Computed values

## reaction Ru(acac)2(CO)2* → Ru(acac)(CO)2* + acac* on Ru(0001) precovered with 7.5 H per nm², 1.59 nm² cell, acac: acetylacetonate
harmonic transition-state theory on rev-vdW-DF2 results
remark: this method missed its lab check on clean surfaces' barriers; the saddle is mainly another motion than the bond's breaking; may be too fast, as any rise to the separated fragments isn't counted
log10 of the forward rate constant in s⁻¹ (200 °C): 6.5
log10 of the forward rate constant in s⁻¹ (300 °C): 7.8
log10 of the forward rate constant in s⁻¹ (400 °C): 8.6

## COOH(ads) → CO(ads) + OH(ads) on Mo(321)
harmonic transition-state theory on rev-vdW-DF2 results
remark: this method missed its lab check on barriers
log10 of the forward rate constant in s⁻¹ (200 °C): 8.5
log10 of the forward rate constant in s⁻¹ (300 °C): 9.3
log10 of the forward rate constant in s⁻¹ (400 °C): 9.9
log10 of the backward rate constant in s⁻¹ (300 °C, per site at unit coverages): -6.3